{"formula": "Bi2ScSbTe6", "case": "Ga dopant on a Bi site (Ga_{Bi}) (site 2 of 2) in a sheet, site fraction 1/4", "xc": "r2SCAN+rVV10", "remark": "doubtful", "ionisation energy [eV]": 5.33}